AlGaP2 (Pmm2)
functional: PBEsol
energy relative to the P-4m2 order with 22% unlike pairs: 1.286 meV/atom